Calculated properties

- PbZrS3 [Pnma]: G0W0@r2SCAN (with r2SCAN's spin-orbit coupling added) calculated direct QP gap (G₀W₀+SOC) 1.76 eV, calculated G₀W₀+SOC gap difference E_g(direct) − E_g(fundamental) 0.18 eV
- Mg2HgTe3 [Imm2]: G0W0@r2SCAN (with r2SCAN's spin-orbit coupling added) calculated direct QP gap (G₀W₀+SOC) 2.25 eV, calculated G₀W₀+SOC gap difference E_g(direct) − E_g(fundamental) 0.00 eV
- ZnBe2I4Br2 [Ibam]: G0W0@r2SCAN (with r2SCAN's spin-orbit coupling added) calculated direct QP gap (G₀W₀+SOC) 5.42 eV, calculated G₀W₀+SOC gap difference E_g(direct) − E_g(fundamental) 0.00 eV
- Cs2RbSbO3 [P213]: G0W0@r2SCAN (with r2SCAN's spin-orbit coupling added) calculated direct QP gap (G₀W₀+SOC) 5.33 eV, calculated G₀W₀+SOC gap difference E_g(direct) − E_g(fundamental) 0.01 eV
- Cs3RbKI5 [P4mm]: G0W0@r2SCAN (with r2SCAN's spin-orbit coupling added) calculated direct QP gap (G₀W₀+SOC) 5.90 eV, calculated G₀W₀+SOC gap difference E_g(direct) − E_g(fundamental) 0.00 eV
- K2SnSiH6 [Pm]: G0W0@r2SCAN (with r2SCAN's spin-orbit coupling added) calculated direct QP gap (G₀W₀+SOC) 3.65 eV, calculated G₀W₀+SOC gap difference E_g(direct) − E_g(fundamental) 0.11 eV
- Ba6N3HI2 [P-3m1]: G0W0@r2SCAN (with r2SCAN's spin-orbit coupling added) calculated direct QP gap (G₀W₀+SOC) 2.11 eV, calculated G₀W₀+SOC gap difference E_g(direct) − E_g(fundamental) 0.04 eV
- Na6PbO5 [I4mm]: G0W0@r2SCAN (with r2SCAN's spin-orbit coupling added) calculated direct QP gap (G₀W₀+SOC) 3.57 eV, calculated G₀W₀+SOC gap difference E_g(direct) − E_g(fundamental) 0.20 eV
- PbZrO3 (lead zirconate) [Pnma]: G0W0@r2SCAN (with r2SCAN's spin-orbit coupling added) calculated direct QP gap (G₀W₀+SOC) 3.71 eV, calculated G₀W₀+SOC gap difference E_g(direct) − E_g(fundamental) 0.03 eV
- Tl2SbF5 [P4mm]: G0W0@r2SCAN (with r2SCAN's spin-orbit coupling added) calculated direct QP gap (G₀W₀+SOC) 6.49 eV, calculated G₀W₀+SOC gap difference E_g(direct) − E_g(fundamental) 0.38 eV
- CsMgSb [P4/nmm]: G0W0@r2SCAN (with r2SCAN's spin-orbit coupling added) calculated direct QP gap (G₀W₀+SOC) 1.72 eV, calculated G₀W₀+SOC gap difference E_g(direct) − E_g(fundamental) 0.09 eV
- TlCl3 [I4/mmm]: G0W0@r2SCAN (with r2SCAN's spin-orbit coupling added) calculated direct QP gap (G₀W₀+SOC) 4.35 eV, calculated G₀W₀+SOC gap difference E_g(direct) − E_g(fundamental) 0.07 eV